Computed values

Formula  Space group  System  Method  Remark  Result
amorphous multicomponent oxide with In, Ga and Zn cations in a mole ratio of 1:3:6  -  In atom (bonded to 6 O at 2.05 to 2.60 Å), defect-free, quenched sample 5  HSE06 on r2SCAN geometries  such values missed their lab check, which had only other elements; a learned potential made the glass  quadrupole coupling C_Q of ¹¹⁵In -353 MHz
α-cristobalite SiO2(101) slab bearing 4.9 single silanols (≡Si-OH) per square nanometer of surface  -  band of the bend of OH bonded to Si (2 modes per cell) at the reacting site before the step Y-O-H* + HfCl4 → Y-O-HfCl3* + HCl (earlier: YCp3 binds at O-H and loses Cp as CpH, then H2O replaces the grafted group's Cp with OH, releasing CpH (twice)), 1.6 nm² cell  rev-vdW-DF2  such values missed their lab check in r2SCAN+rVV10; one OH had gained or lost an atom beforehand, which the equation doesn't show  harmonic wavenumber (intensity-weighted mean) 987 cm-1
m-hafnium oxide  -  Zr-for-Hf substitution neighboring interstitial H, charge 0, spin 1/2, about C1 symmetry, nucleus: Hf with 7 O at 2.04 to 2.26 Å, 5.67 Å from the atom with the most spin  DFT-HSE06  hardly checked against measurements for such a metal; this charge is never the stable one; the isotropic part lacks core polarization  isotropic ¹⁷⁷Hf hyperfine coupling a 8.39 MHz; axial ¹⁷⁷Hf hyperfine coupling b (A∥ = a + 2b) -0.21 MHz
interstitial F in amorphous In-Ga oxide (In:Ga = 1:2)  -  mean over sites  DFT-r2SCAN  a learned potential made the glass; not checked against measurements; a lower hop is often missed; one hop doesn't show how mobile it is  lowest single-hop barrier (charge -1, F moves to another place) 1.05 eV
formation of MoBr* and HBr* from MoBr2* and H* on Si-terminated MoSi2(10-11) (hexagonal phase)  -  -  harmonic transition-state theory on optB88-vdW//rev-vdW-DF2  the same calculation in rev-vdW-DF2 missed its lab check on barriers  log10 of the forward rate constant in s⁻¹ (200 °C, per site at unit coverages) -0.1; log10 of the forward rate constant in s⁻¹ (300 °C, per site at unit coverages) 2.3; log10 of the forward rate constant in s⁻¹ (400 °C, per site at unit coverages) 3.9; log10 of the backward rate constant in s⁻¹ (300 °C, per site at unit coverages) 11.9
Ru-site Ti in the Σ5 (210)/[001] symmetric tilt GB of RuAl with the CsCl structure  -  0.84 solute atoms per nm²  DFT-r2SCAN  not checked against measurements  segregation energy from the same sort of site in bulk RuAl (negative if bound) (most stable site) -1.92 eV
beta-silicon nitride  -  Se-for-N substitution, charge -2, spin 1/2, on the N site with 3 Si at a mean 1.74 Å, about C1 symmetry, nucleus: Se with 3 Si at 2.33 to 2.75 Å, part of the defect, 2.33 Å from the atom with the most spin  r2SCAN on HSE06 geometries  this charge is never the stable one  net spin on the atom (in its Voronoi cell) 0.134 electrons
monoclinic zirconia  -  Cl-for-O substitution neighboring an O vacancy defect, charge +2, spin 1/2, on the O site with 3 Zr at a mean 2.09 Å and the O site with 3 Zr at a mean 2.09 Å, about C1 symmetry, nucleus: Zr with 6 O at 2.03 to 2.28 Å, 3.48 Å from the atom with the most spin  PBEsol on HSE06 geometries  hardly checked against measurements for such a metal; the orbital term is left out, and may be large; the isotropic part lacks core polarization  axial ⁹¹Zr hyperfine coupling b (A∥ = a + 2b) -10.8 MHz
Al(CH3)2Cl adsorbed on the Al/Ni-terminated (110) surface of NiAl precovered with 2.4 dmap per nm²  -  1.64 nm² cell, dmap: 1-dimethylamino-2-propoxide  RPBE//rev-vdW-DF2  the same calculation in rev-vdW-DF2 missed its lab check on clean surfaces; the layer has a lower arrangement that the search missed; the clean surface's cell may differ in width  change in adsorption energy from the clean surface (positive if weaker) 0.31 eV
diamond cubic Si  Fd-3m  Bi on Si's site next to a vacancy of Si, charge +1, spin 1, about Cs symmetry, nucleus: Si with 4 Si at 2.35 to 2.36 Å, 3.82 Å from the atom with the most spin, mean of 4 alike  PBEsol on HSE06 geometries  the ground state is unsure; not a gapped ground state in this method; the isotropic part lacks core polarization  isotropic ²⁹Si hyperfine coupling a -7.98 MHz; axial ²⁹Si hyperfine coupling b (A∥ = a + 2b) -1.67 MHz
HfS2 (P-3m1) with 5.56% of the S sites occupied by Cl (1.7×10²¹ cm⁻³)  -  bulk layered crystal, periodic array of neutral dopants, at the undoped r2SCAN+rVV10 lattice, no spin-orbit coupling  LAK on r2SCAN+rVV10 geometries  not checked against measurements  number of free electrons per dopant 1
amorphous indium zinc oxide with an atomic In:Zn ratio of 1:5  -  O atom (bonded to 1 In and 2 Zn; 2.16 Å from the defect) at an O vacancy (charge +2; the missing O was bonded to 1 In and 3 Zn; nearest metals Zn at 2.0 Å, Zn at 2.2 Å, Zn at 2.5 Å, In at 2.6 Å and In at 3.3 Å)  LAK on r2SCAN geometries  such values missed their lab check; a learned potential made the glass  quadrupole coupling C_Q of ¹⁷O 4.95 MHz
Si(CH3)2[N(CH3)2]2 adsorbed on the bare (111) surface of Pt  -  coverage 0.94 per nm², intact  r2SCAN+rVV10  -  shortest bond from adsorbate N to surface Pt 2.24 Å; largest change in Si-N bond length on adsorption 0.088 Å; largest change in C-N bond length on adsorption 0.046 Å; largest change in Si-C bond length on adsorption -0.021 Å
gas-phase ligand exchange Ni(CH2CHCH2)Cp + In(CH3)3 → Ni(CH3)Cp + In(CH2CHCH2)(CH3)2  -  -  collision-limit rate theory on PW6B95-D3(BJ)//ωB97X-D3(BJ)  not checked against measurements; no saddle was found, and the real rate may be far lower; one step's saddle wasn't found in DFT; needs a change of spin, so may be far slower; another path, which needs no crossing of spins, may set the rate  log10 of an upper bound on the rate constant in cm³ molecule⁻¹ s⁻¹ (100 °C, triplet path, high-pressure limit) -21.9; log10 of an upper bound on the rate constant in cm³ molecule⁻¹ s⁻¹ (200 °C, triplet path, high-pressure limit) -18.9; log10 of an upper bound on the rate constant in cm³ molecule⁻¹ s⁻¹ (300 °C, triplet path, high-pressure limit) -16.9; log10 of an upper bound on the rate constant in cm³ molecule⁻¹ s⁻¹ (400 °C, triplet path, high-pressure limit) -15.5
amorphous InGaZnO4 quenched at 270 K/ps  -  O atom (bonded to 2 Ga and 1 Zn; 3.34 Å from the defect) at an O vacancy with one H 2.3 Å away (charge -1; as H on metal; the missing O was bonded to 2 In and 2 Zn; the metals nearest to the vacant site are Zn at 1.6 Å, In at 1.8 Å, Zn at 1.9 Å, In at 2.3 Å and Ga at 3.4 Å)  HSE06 on r2SCAN geometries  such values missed their lab check; a learned potential made the glass; it may ionize in a larger cell; metals trap two of the electrons, and in HSE06 such forms are almost never as stable as charge +1  quadrupole coupling C_Q of ¹⁷O 5.71 MHz
gas-phase reaction [GaMe2(OAc)]2 → 2 GaMe2(OAc)  -  -  a collision-limit estimate on ωB97M-V//PBE0-D3(BJ)  not checked against measurements  log10 of an upper bound on the high-pressure rate constant in s⁻¹ (200 °C) 10.1; log10 of an upper bound on the high-pressure rate constant in s⁻¹ (300 °C) 11.7; log10 of an upper bound on the high-pressure rate constant in s⁻¹ (400 °C) 12.7
GaAs  F-43m  P on Ga's site at the Ga core of the 90° Shockley partial, Burgers vector 1/6⟨112⟩, line along ⟨110⟩, glide plane (111), core structure: glide set, with the double-period reconstruction, one defect per 16.0 Å of line  DFT-r2SCAN  this method missed its lab check in Si; includes the potential of a charged line, which depends on the cell  binding energy to the dislocation (positive if they attract, Fermi level 0.21 eV above the valence band) 1.77 eV; binding energy to the dislocation (positive if they attract, Fermi level 0.82 eV above the valence band) 1.61 eV
reaction of NH2OH, via its O atom, with the HfO2 cluster model Hf(OH)3-OHf(OH)3 that breaks the Hf–O bond in aqueous solution  -  3 further explicit waters, etchant at 1 mol/L, a path on which the metal first binds the new group  PBE0-D3(BJ)/SMD//B3LYP-D4  this method missed its lab check; includes the metal's uptake of water; the metal may hold too few waters; forms with a further bridge, which can be much lower, were left out  Gibbs energy of the first transition state relative to the separated reactants (Hf-O forms, 25 °C) -50.0 kJ/mol; Gibbs energy of the intermediate relative to the separated reactants (with the bond whole and a new group other than water on the metal, 25 °C) -91.2 kJ/mol; Gibbs energy of the second transition state relative to the separated reactants (Hf-O breaks, 25 °C) -44.4 kJ/mol; Gibbs energy of the product complex relative to the separated reactants (25 °C) -63.2 kJ/mol
amorphous In-Ga-Zn oxide (In:Ga:Zn = 2:1:3)  -  O atom (bonded to 2 In and 2 Ga; 3.54 Å from the defect) at interstitial H (charge +1; as a hydroxyl; nearest metals Zn at 2.4 Å, Zn at 2.5 Å, In at 2.5 Å, Ga at 2.7 Å and In at 2.7 Å)  DFT-r2SCAN  not checked against measurements; a learned potential made the glass; includes a lasting rearrangement of the glass; without the cell's charged background, about 0.2 eV higher per unit of positive charge; with the core hole its sign may differ  initial-state O 1s binding-energy shift (relative to its element's mean in the defect-free film) -0.34 eV; initial-state O 1s binding-energy shift (relative to the same atom without the defect) -0.12 eV
a free-standing (111) film of 5 cation layers cut from non-polar orthorhombic (Pbcn) Hf0.5Zr0.5O2  -  indexed on a 4.9 × 5.7 × 5.2 Å cell, Hf and Zr in alternate planes, in-plane lattice relaxed, with areas as cut, bare  one-shot HSE06 on r2SCAN+rVV10 orbitals and geometries  not checked against measurements  energy of the crystal that it was cut from relative to the bulk monoclinic (P21/c) phase 82.2 meV per cation
wurtzite aluminum nitride  P6_3mc, no. 186  Sc-for-Al substitution neighboring an Al vacancy defect, charge -2, spin 1/2, about C1 symmetry, nucleus: Al with 4 N at 1.87 to 1.90 Å, 1.87 Å from the atom with the most spin, the lower in isotropic coupling's size of 2 such  DD-PBE0 on HSE06 geometries  -  quadrupole coupling eQVzz/h of ²⁷Al 4.00 MHz; net spin on the atom (in its Voronoi cell) 0.000 electrons
bare rutile SnO2(110)  -  etch step NF3(g) → 2 F (each on 1 Sn) + NF (on 1 O) (NF3 breaking its N-F bond), 1.29 nm² cell  r2SCAN+rVV10  not checked against measurements; sensitive to the slab's thickness  adsorption energy before reaction (negative if bound) -0.51 eV; reaction energy (from the separated reactants to the product) -3.66 eV
MgZnO2 in space group Pmc2₁ doped to 1.3×10²¹ cm⁻³ with Sb on the Zn sublattice (6.25% of sites)  -  ordered alloy, periodic array of neutral dopants, at the undoped r2SCAN lattice, site symmetry m, no spin-orbit coupling  DFT-r2SCAN  not checked against measurements; another form is close in energy, and other methods may prefer it  dopant scattering potential for electrons (rms matrix element times cell volume, between states 0.74 Å⁻¹ apart and 1.26 eV from the band edge) 240 eV Å³
InN (000-1) face covered with adsorbed hydrogen  -  reaction Ga(C2H5)3(g) + H* → Ga(C2H5)2* + C2H6(g) (exchange with a surface group; the molecule's C atom bonds to the surface group's H atom, and the rest of the molecule stays on the surface) at a surface N atom, H on three top atoms in four, 1.30 nm² cell  transition-state theory on rev-vdW-DF2//r2SCAN+rVV10  not checked against measurements  log10 of the rate constant of crossing the barrier in s⁻¹ (from the adsorbed state, 400 °C) 4.4; log10 of the rate constant of crossing the barrier in s⁻¹ (from the adsorbed state, 550 °C) 6.0; log10 of the rate constant of crossing the barrier in s⁻¹ (from the adsorbed state, 700 °C) 7.2
gaseous Mn(CO)(PF3)  -  name: carbonyl(trifluorophosphine)manganese  ωB97M-V//ωB97X-D3(BJ)  not checked against measurements; spin-contaminated  adiabatic electron affinity 1.23 eV
Al(CH3)2Cl on the Al/Sc-terminated Al3Sc(111) surface at an initial Sc adatom coverage of 10.3 nm⁻²  -  1.16 nm² cell  rev-vdW-DF2  the surface itself rearranges; the program warned about an electronic state; an adsorbed state may be short-lived; it may split as it lands  net Bader charge on the adsorbate -1.79 e; work function change on adsorption -0.12 eV; highest harmonic wavenumber of the adsorbate 3004 cm-1
TiCl4 adsorbed on Si-terminated C54-TiSi2(111) precovered with 8.8 CH3 per nm²  -  1.36 nm² cell  optB88-vdW//rev-vdW-DF2  the same calculation in rev-vdW-DF2 missed its lab check on clean surfaces; the surface itself rearranges; an adsorbed state may be short-lived; may include a further rebuilding of the surface; it binds differently on the clean surface  change in adsorption energy from the clean surface (positive if weaker) 0.11 eV
amorphous multicomponent oxide with In, Ga and Zn cations in a mole ratio of 2:3:1  -  O atom (bonded to 2 In and 1 Zn at 1.88 to 2.16 Å), defect-free, quenched sample 5  HSE06 on r2SCAN geometries  such values missed their lab check; a learned potential made the glass  quadrupole coupling C_Q of ¹⁷O 2.71 MHz
(CH3)2NNH2/Ru(0001) precovered with cod at a density of 1.3 nm⁻²  -  1.59 nm² cell, cod: 1,5-cyclooctadiene  r2SCAN+rVV10//rev-vdW-DF2  the same calculation in rev-vdW-DF2 missed its lab check on clean surfaces; the clean surface's cell may differ in width  change in adsorption energy from the clean surface (positive if weaker) 0.43 eV
reaction 19/7 Mo5Si3(s) + Mo((CH3)3CN)2(N(CH3)2)2(g) → 18/7 MoSi2(s) + Si3N4(s) + 12 MoC(s) + 15 H2(g)  -  -  RPBE//rev-vdW-DF2  this method missed its lab check, putting depositions too far uphill  electronic reaction energy 1.77 eV; reaction free energy with each gas at 1 bar (200 °C) -8.41 eV; reaction free energy with each gas at 1 bar (300 °C) -9.80 eV; reaction free energy with each gas at 1 bar (400 °C) -11.25 eV
clean InP(110) slab  -  surface P atom (bonded to 3 In, and to Al of the adsorbate; 0.1 Å below the adsorbate-free surface's top heavy atom; one of 2 alike) beside the adsorbed product of the step AlMe3 → AlMe2* + Me*, coverage 0.68 per nm²  r2SCAN+rVV10  the product may have lower forms  shortest bond length P-In 2.50 Å; longest bond length P-In 2.72 Å; bond length P-Al (to the adsorbate) 2.48 Å
entrance-channel complex of the gas-phase Sn(CH3)(OH)3 + H2O → Sn(OH)4 + CH4 protolysis  -  singlet  r2SCAN-D4//ωB97X-D3(BJ)  not checked against measurements  enthalpy at 298 K relative to the separated reactants -44.4 kJ/mol